Calculated properties

Compound & System & Method & Remark & Segregation energy from the same defect in bulk NiAl (negative if bound) [eV] \\
\hline
diffusion of the interstitial B along the Σ7 (321)[-111] symmetric tilt grain boundary in CsCl-type NiAl & - & r2SCAN meta-GGA & not checked against measurements & -2.80 \\
diffusion of the interstitial C along the coincidence interface of NiAl(110) with O-terminated α-quartz SiO2(0001) & surface cell ratio 15:8, misorientation 30°, ε1 = 2.9% and ε2 = 0.8% in SiO$_{2}$ & RPBE & the same calculation in r2SCAN missed its lab check; an idealized interface; some host atoms leave their sites in the lowest form & -2.32 \\